Computed values

yttrium(III) nitrate [P2₁/c, #14] / DFT-HSE06 / calculated band gap energy E_g of the free-standing monolayer: 5.38 eV
AmI₅ [Cm, #8] / r2SCAN+rVV10 / calculated band gap energy E_g of the free-standing monolayer: 0.00 eV